We ran r²SCAN-L on ScPtGaAl [Cmc21] (remark: doubtful: it includes the strain energy of another functional's geometry) and found that its E_form is -0.9 eV atom⁻¹.

We ran PET-OMat-S (machine-learned potential) on Rh2Co12NiPt [I4/mmm] and found that its E_form is 0.0 eV atom⁻¹.

We ran SevenNet-l3i5 (machine-learned potential) on Li₆Be₃Si₂Ge [Imm2] and found that its E_form is -0.2 eV atom⁻¹.

When Na2H4InO4Cl [P4/nmm] is calculated with HSE06, the E_form is -1.4 eV atom⁻¹.

When Na₄La₂TcReN₈ [C2] is calculated with PET-OMat-S (machine-learned potential), the E_form is -0.6 eV atom⁻¹.

When Ba₃Au [Cmcm] is calculated with r²SCAN+rVV10, the E_form is -0.4 eV atom⁻¹.

When Rb₂SnZn₂Te₄ [C2/m] is calculated with r²SCAN+D3(BJ)+SOC (remark: doubtful: it includes the strain energy of another functional's geometry), the E_form is -0.7 eV atom⁻¹.

When ordered Mo₃Sb₀.₅As₀.₅ [Pm3̄] is calculated with SevenNet-0 (machine-learned potential), the E_form is -0.1 eV atom⁻¹.

When Sc₂Rh₄Pt₂B [I4/mmm] is calculated with r2SCAN, the E_form is -0.9 eV atom⁻¹.

When Sb₄SiSe₈ [F4̄3m] is calculated with PBEsol+D3, the E_form is -0.2 eV atom⁻¹.

When Ti2TaNbC4 [P4mm] is calculated with GAM (remark: doubtful: it includes the strain energy of another functional's geometry), the E_form is -0.2 eV atom⁻¹.

When LaCu₂ [I4₁/amd] is calculated with HSE06 (remark: doubtful: it includes the strain energy of another functional's geometry), the E_form is -0.2 eV atom⁻¹.

We ran r2SCAN on WPtAu [P4/nmm] and found that its E_form is -0.1 eV atom⁻¹.

We ran r2SCAN on Cu₇PtAu [Imm2] and found that its E_form is -0.1 eV atom⁻¹.

We ran PET-OMat-S (machine-learned potential) on YLu₅Ru₄Ni₂ [I4/mmm] and found that its E_form is -0.5 eV atom⁻¹.

When aluminium antimonide [Cm] is calculated with WC (remark: doubtful: it includes the strain energy of another functional's geometry), the E_form is 0.1 eV atom⁻¹. In the lab, AlSb (F-43m) shows a formation enthalpy of -50.2 kJ/mol.